First-principles data

* arsenic tritelluride in Cm: r²SCAN+rVV10 net magnetic moment 0.00 μB per atom
* La3BiO6 in Ia-3: r²SCAN net magnetic moment 0.00 μB per atom
* NbIr3Ga2 in C2/m: PBEsol net magnetic moment 0.00 μB per atom
* Li1 O7 V6 in R-3: HSE06 net magnetic moment 0.07 μB per atom
* Sc4Ta2C5 in P2/m: r²SCAN (remark: the magnetic order is undecided) net magnetic moment 0.04 μB per atom
* Cl1 F3 W1 in Immm: r²SCAN net magnetic moment 0.00 μB per atom
* Ca1 Co1 I4 Sb1 Sc2 in R3m: r²SCANh net magnetic moment 0.00 μB per atom
* Al2 Fe1 Te1 in P4/nmm: r²SCAN (remark: the magnetic order is undecided) net magnetic moment 0.00 μB per atom